DFT results

Compound, Space group, Method, Remark, Difference in adsorption energy (O minus CO) calculated with the RPBE functional [eV]
intermetallic Ca2Ag17, "R-3m, no. 166", RPBE, −0.58 eV and +0.45 eV on other faces, 0.80